| Crystal | System | Functional | Remark | Isotropic ¹⁷O hyperfine constant a_iso [MHz] | Smallest-magnitude ¹⁷O A-tensor principal component [MHz] | Principal value of A(¹⁷O) with the second-largest magnitude [MHz] | Largest-magnitude principal component of the oxygen-17 hyperfine interaction [MHz] |
|---|---|---|---|---|---|---|---|
| amorphous InGaZnO4 (cooled at 3 K/ps) | O atom (neighbours Ga at 2.03 Å (which has 4 O), In at 2.15 Å (6 O), In at 2.29 Å (5 O), In at 2.37 Å (6 O); 2.38 Å from the defect) at an O vacancy (charge +1; the missing O was bonded to 1 In, 1 Ga and 1 Zn; nearest metals Ga at 1.6 Å, Zn at 1.8 Å, In at 2.0 Å, Zn at 3.4 Å and In at 3.4 Å) | LAK on r²SCAN geometries | not checked against measurements; a learned potential made the glass; this form is never the stable one in HSE06 | -128 | -109 | -110 | -166 |